DFT results

tetragonal CoFe$_4$NiPd$_2$ [P4/mmm, No. 123], Vac$_{Fe}^{0}$ defect, 32-atom host supercell / r2SCAN / avg. 1NN radial relaxation around the defect (+ outward, − inward) -0.052 Å / largest displacement of a host atom 0.170 Å
AgHS [C2/m], neutral H vacancy, 24-atom cell / r2SCAN / avg. 1NN radial relaxation around the defect (+ outward, − inward) 0.229 Å / largest displacement of a host atom 0.233 Å
La8RuIrPt2 [P2/m], neutral La vacancy (next to 1 Ir and 2 Pt), 24-atom cell / r2SCAN / avg. 1NN radial relaxation around the defect (+ outward, − inward) 0.025 Å / largest displacement of a host atom 0.213 Å
monoclinic Al$_2$N$_6$Sc$_3$Y [P2/m, No. 10], Vac$_{Sc}^{0}$ defect (site 2 of 2), 24-atom host supercell / r2SCAN / avg. 1NN radial relaxation around the defect (+ outward, − inward) 0.195 Å / largest displacement of a host atom 0.226 Å
trigonal Hf$_3$SSe$_3$Te$_2$ [P3m1, No. 156], Vac$_{S}^{0}$ defect, 36-atom host supercell / r2SCAN+D3(BJ) / avg. 1NN radial relaxation around the defect (+ outward, − inward) 0.045 Å / largest displacement of a host atom 0.045 Å
tetragonal HfPd$_2$Si$_2$ [I4/mmm, No. 139], Si$_{Pd}^{0}$ defect, 25-atom host supercell / r2SCAN / avg. 1NN radial relaxation around the defect (+ outward, − inward) 0.083 Å / largest displacement of a host atom 0.165 Å
La8As5P [I-4], neutral La vacancy (3-fold site), 28-atom cell / r2SCAN / avg. 1NN radial relaxation around the defect (+ outward, − inward) 0.202 Å / largest displacement of a host atom 0.362 Å
monoclinic Pt$_8$Sr$_3$Zn [Cm, No. 8], Vac$_{Pt}^{0}$ defect (site 2 of 4), 36-atom host supercell / r2SCAN / avg. 1NN radial relaxation around the defect (+ outward, − inward) 0.029 Å / largest displacement of a host atom 0.138 Å